Calculated properties

- bare Mo(110), band of the umbrella of CH3 bonded to C (4 modes per cell) at the reacting site after the step SiH3(NiPr2) → SiH3* + NiPr2*, 1.1 nm² cell: r²SCAN+rVV10 (remark: not checked against measurements; the product may have lower forms) IR intensity per cell from the dynamic dipole normal to the surface 4.5 km/mol
- titanium-doped Zn2SnO4 (P4122) with Ti substituting on 6.25% of Sn sites (7.7×10²⁰ cm⁻³), periodic arrangement of neutral dopant atoms, cell size and shape as in the undoped r2SCAN bulk: DFT (r2SCAN) (remark: not checked against measurements) average relative change in lattice parameter for an unconstrained cell -0.135 %, eigenstrain along the c axis -0.159 %, stress-free strain perpendicular to c -0.124 %, lattice strain Δa/a_0 normalised by the number of dopant atoms per unit volume -1.76 Å³, computed ΔE_g from dopant-induced strain only 0.018 eV
- pristine copper (110) substrate, C atom (in C2H6Al; bonded to 3 H and Al) of the adsorbed product of the step AlMe3 → AlMe2* + Me*, 0.93 nm⁻² coverage: RPBE ΔSCF on r²SCAN+rVV10 geometries (remark: its lab check passed, but had no case like this; the product may have lower forms) BE(C 1s) relative to the Fermi edge with single-line experimental calibration 283.43 eV
- organosilicate glass (SiCOH) with one methyl group to three Si: HSE06 on r²SCAN+rVV10 cells (remark: the glass is a bond-switching model) computed gap including Urbach-type tail states 7.25 eV
- surface reaction RuCl2(CO)3* + H* ⟶ RuCl(CO)3* + HCl* on the Al/Ru-terminated RuAl(110) slab: optB88-vdW//rev-vdW-DF2 (remark: the same calculation in rev-vdW-DF2 missed its lab check; the barrier may be too low, as DFT didn't follow the whole path; the saddle is mainly another motion than the bond's breaking) energy barrier measured from the isolated adsorbed reactants 1.48 eV
- HfO2/SiO2 (IL)/Si(001), O atom (bonded to 2 Si at 1.64 to 1.68 Å with an angle of 140°; 5.8 Å from the defect's centre; 0.1 Å into the Si from the Si/SiO2 interface at the channel's upper face) at interstitial H (charge -1; 1.4 Å into the amorphous SiO2 from the Si/SiO2 interface at the channel's upper face) in a stack: r²SCAN ΔSCF on HSE06 geometries (remark: atoms' shifts narrowly missed their lab check; one small model of the interface) ΔE_B(O 1s) relative to the same atom in the defect-free system -0.37 eV
- quartz-type GeO2, interstitial arsenic atom (As(i)), in the lowest-energy configuration along its migration path: DFT (r2SCAN) (remark: a rival form or path lies close; not checked against measurements) relaxation volume for q = -1, E_F at the VBM 35.4 Å³, ΔV_rel (q = -1, E_F = E_C) 28.8 Å³
- bare Ge(100), with buckled dimers (p(2×2)), Cl atom (bonded to Zr; one of 3 alike) of intact adsorbed ZrCl4, coverage 0.78 per nm²: PBEsol ΔSCF on r²SCAN+rVV10 geometries (remark: its lab check passed, but had no case like this) Cl 2p3/2 binding energy (referenced to the vacuum level of the adsorbate-free surface, calibrated to one measured line) 203.22 eV